{"compound": "Co16CP15", "space_group": "Cm", "method": "PBEsol", "density [g/cm³]": 6.76, "E_hull (compound itself excluded from the hull) [meV/atom]": 62, "N(E_F) [per eV per atom]": 0.51}